First-principles data

Task: estimate the r2SCAN (VASP) result for Si on P's site at the coherent twin boundary on (111) in InP (F-43m) (a rotation twin, charge -1).
Answer: Bader charge of Si (on the site nearest the fault plane) -0.4 e, shortest Si-In distance (on the site nearest the fault plane) 2.547 Å, displacement of Si off its site (on the site nearest the fault plane) 0.00 Å, Bader charge of Si (far from the fault) -0.4 e, shortest Si-In distance (far from the fault) 2.547 Å and displacement of Si off its site (far from the fault) 0.00 Å